tetragonal BaO10 [P4/mmm] by r2SCAN+D3(BJ) -> density of states within about 0.4 eV of the Fermi level 0.900 states/eV per atom
tetragonal Pd3Cu2(101) [P4/mmm], 10.8 Å thick by HSE -> work function 4.78 eV
monoclinic Ba2CoN2(010) [C2/m], 5.6 Å thick by vdW-DF-cx (remark: doubtful) -> work function 0.43 eV
monoclinic Zn3GeTe2F6 [C2], Bi(Te), dopant: Bi, 12.5% by HSE -> calculated gap between filled and empty levels 0.872 eV, net spin moment of the cell 1 μB, largest spin moment on one atom 0.289 μB
AuGaTe2 [P1], Si substituting for Ga (next to 1 Au and 4 Te), 1 in 8 by r2SCAN+D3(BJ) -> lattice constant a 4.348 Å, lattice constant b 7.454 Å, lattice constant c 8.184 Å, mean distance from the doped site to its 5 nearest neighbours 2.720 Å, change in volume per atom -1.411 %
tetragonal scheelite bismuth vanadate [I41/a], Zn(Bi), 1 out of 4 by HSE (remark: doubtful: it includes the strain energy of another functional's geometry) -> substitution energy 2.64 eV
monoclinic Mg2CdSe3(010) [Cc], 12.7 Å thick by PET-OMAD-S+D3(BJ) (machine-learned potential) -> surface energy 0.63 J/m²
triclinic AgCN4H4 [P-1], Pt(Ag), 1 out of 4 by DD-r2SCANH (remark: doubtful) -> calculated widest gap near the Fermi level 3.027 eV
ScNiCu [I4mm], (110) surface, 11.3 Å film by LDA -> density of states within about 0.2 eV of the Fermi level 0.703 states/eV per atom
4H-tin disulfide, Y(Sn), 1 out of 8 by OFR2 (remark: doubtful: it includes the strain energy of another functional's geometry) -> substitution energy -2.37 eV
Nb3Al8 [C2/m], (100) surface, 13.8 Å film by PET-OMAD-S (machine-learned potential) -> surface energy 2.07 J/m²
trigonal BiF3 (bismuth trifluoride) [P-3c1], (0001) surface, 7.2 Å thick by HSE -> electron affinity 3.16 eV
monoclinic Sr3Ir2Ga4(010) [C2/m], 6.7 Å thick by HSE12s -> density of states within about 0.2 eV of the Fermi level 0.406 states/eV per atom
cubic MgHfPtZn(110) [F-43m], 9.1 Å thick by LDA (remark: doubtful: it includes the strain energy of another functional's geometry) -> surface energy 1.69 J/m²
MnV2S6 [C2/m] by optPBE-vdW (remark: doubtful) -> magnetic moment 0.09 μB per atom
trigonal Mg6Pd2Cu [P-3m1] by r2SCAN+SOC (remark: doubtful: it includes the strain energy of another functional's geometry) -> formation energy -0.34 eV per atom
YLuS3 [Cmcm], (110) surface, 7.1 Å film by r2SCAN+rVV10 -> surface energy 1.20 J/m²
A15 V3Au, Na(Au), 1 out of 8 by r2SCAN+SOC -> substitution energy 4.68 eV
tetragonal Y2FeAl4Ge2 [I4/mmm] by r2SCAN+SOC -> density of states within about 0.4 eV of the Fermi level 0.377 states/eV per atom
Zr4IrGa [I422], (100) surface, 6.6 Å film by r2SCAN+SOC -> work function 3.36 eV
cubic MgAu2Sn [Fm-3m] by HSE -> density of states within about 0.2 eV of the Fermi level 0.245 states/eV per atom, mean Fermi velocity 12.21 10⁵ m/s
RhNbO4 [P2/c], (001) surface, 10.2 Å film by HSE -> calculated band gap 1.91 eV
orthorhombic ordered Rb0.5Na0.5Mg0.5Cd0.5Bi [Pmm2] by r²SCAN -> shear modulus (Hill average) 9.49 GPa, Young's modulus (Hill average) 24.12 GPa, energy of mixing from RbNaMg2Bi2 and RbNaCd2Bi2 in the P4mm structure -5.984 meV/atom, Poisson's ratio (Hill average) 0.271, longitudinal speed of sound in a polycrystal 2.367 km/s, transverse speed of sound in a polycrystal 1.327 km/s
rhombohedral Ni2AuSn4 [R-3m] by GGA-PBEsol -> density of states within about 0.4 eV of the Fermi level 0.377 states/eV per atom
tetragonal LiVO2 [I41/amd], neutral v(Li), calculated in a cell of 32 atoms by GGA-PBEsol -> density of states within about 0.4 eV of the Fermi level 0.504 states/eV per atom, spin polarisation near the Fermi level 1.20 %, net spin moment of the cell 0.265 μB, largest spin moment on one atom 1.163 μB
hexagonal Sc4GeN3 [P63/mmc] by v2-sregTM -> density of states within about 0.4 eV of the Fermi level 0.186 states/eV per atom
trirutile nickel tantalate, Fe(Ni), 1 out of 4 by PBEsol+DMFT -> largest lasting moment of a d shell in the paramagnet 3.787 μB, largest instantaneous moment of a d shell 3.819 μB
tetragonal LiYS2(001) [I41/amd], 11.0 Å thick by HISS -> ionization energy 5.78 eV
tetragonal Mg2Pd2Pt4B [I4/mmm] by HSE -> density of states within about 0.4 eV of the Fermi level 0.300 states/eV per atom
Mg3La4Zn [P4/mmm], neutral Zn-on-La antisite (14-fold site), 32-atom cell, from the pure elements by r2SCAN+SOC (remark: doubtful: it includes the strain energy of another functional's geometry) -> formation energy 0.88 eV
cubic LaYRuCu [F-43m] by SevenNet-l3i5 (machine-learned potential) -> longitudinal speed of sound in a polycrystal 3.757 km/s, transverse speed of sound in a polycrystal 1.640 km/s, elastic Debye temperature 197.3 K
triclinic Al3As2Sb [P1], neutral V(As) (site 1 of 4), 24-atom supercell, elemental reference states by LDA (remark: doubtful: it includes the strain energy of another functional's geometry) -> formation energy 3.74 eV